Crystal & Symmetry & Case & Method & Result \\
\hline
NbWSe3Te & P3m1, no. 156 & -1% [1-100] uniaxial strain & DFT-LDA & electronic density of states near the Fermi level (within about 0.2 eV) 0.516 states/eV per atom \\
ScSbSeTe2 & Cm & - & PBE+D3(BJ) & formation energy per atom -0.74 eV atom⁻¹ \\